Simulation summary

Calculations on the reaction Ir(C2H4)2(acac)* → Ir(C2H4)(acac)* + C2H4* on Ir(211) precovered with 1.6 acac per nm² (1.82 nm² cell, acac: acetylacetonate) with RPBE//rev-vdW-DF2 (remark: the layer has a lower arrangement that the search missed; the barrier may be too high, as the path starts above the reactants' lowest state; the layer rearranges into a higher form than its reference, and a lower one may exist; the search may have missed a lower arrangement of the layer; DFT didn't follow the whole path) yield an E_TS − E(gas-phase reactant) of 0.78 eV. Calculations on the dissociation of adsorbed MoF6 into adsorbed MoF5 and F on CH3-precovered Mo(321) (5.4 CH3 per nm²) (1.11 nm² cell) with rev-vdW-DF2 (remark: this method missed its lab check on clean surfaces' barriers; further bonds break past the saddle) yield an E_TS − E(gas-phase reactant) of -3.43 eV.